PET-OMat-S (machine-learned potential) predicts that Sc₂PdCu₂ [No. 127] has an atomic volume of 16.8 Å³ per atom. GFN1-xTB (tight binding) predicts that GeSi7 [C2/m] (remark: doubtful) has an atomic volume of 23.4 Å³ per atom. DFT (PBEsol) gives copper at the ruthenium position in RuNi₃Al₄ [No. 65] (substituted fraction x = 1/4) a D(E) averaged from about 0.4 eV below to about 0.4 eV above E_F of 0.445 states/eV per atom. DFT-LDA predicts that Y₈Si₃PTe₄ [No. 166] has a D(E) averaged from about 0.4 eV below to about 0.4 eV above E_F of 0.240 states/eV per atom. r2SCAN meta-GGA gives MgCdSeTe [R3m] an atomic volume of 30.7 Å³ per atom. r2SCAN meta-GGA gives C11b Ti₂Pd a D(E) averaged from about 0.4 eV below to about 0.4 eV above E_F of 0.688 states/eV per atom. mTASK gives TiTaO₄ [No. 14] a maximum spin magnetic moment on a single atom of 0.955 μB. MACE-MPA-0 (machine-learned potential) predicts that Cs₂Li₃I₅ [No. 12] has a modulus of rigidity (Hill average) of 5.69 GPa, an E_Hill of 14.45 GPa and a ν_H of 0.270. PET-OMAD-S+D3(BJ) (machine-learned potential) gives K₃RbCd₂Cl₄Br₄ [No. 38] an atomic volume of 29.9 Å³ per atom. r2SCAN meta-GGA gives a neutral vacancy on the bromine sublattice (6-fold site) in K₄GaBr₅ [No. 79] (30-atom cell, μ_i = μ_i(pure element)) a defect formation energy of 4.03 eV. HSE06+D3(BJ) predicts that antimony at the tungsten position in WMo₃Se₈ [No. 187] (substituted fraction x = 1/4) has a net magnetic moment of the simulation cell (spin only) of 1 μB and a maximum spin magnetic moment on a single atom of 0.244 μB. optB88-vdW predicts that ZrIrP [No. 157] has a D(E) averaged from about 0.4 eV below to about 0.4 eV above E_F of 0.572 states/eV per atom. HSE06 hybrid DFT gives lead at the indium position in In₂V₂O₇ [No. 12] (dopant: Pb, 25%) (remark: doubtful) a calculated max. energy gap near E_F of 1.887 eV. DFT (PBEsol) gives a neutral gallium antisite on the arsenic site (site 4 of 4) in Ga₇P₂As₄Sb [No. 8] (42-atom host supercell) an avg. 1NN radial relaxation around the defect (+ outward, − inward) of -0.013 Å and a greatest distance moved by any host atom of 0.057 Å. r2SCAN+D3(BJ) gives In₈TeS₃Se₄ [No. 6] an a of 6.908 Å, a unit-cell parameter b of 4.007 Å and a length of lattice vector c of 16.98 Å. DFT (PBEsol) gives YCo₂SiP [No. 107] a D(E) averaged from about 0.4 eV below to about 0.4 eV above E_F of 0.679 states/eV per atom, a spin polarisation in the vicinity of the Fermi level of 8.44 % and a maximum spin magnetic moment on a single atom of 0.216 μB.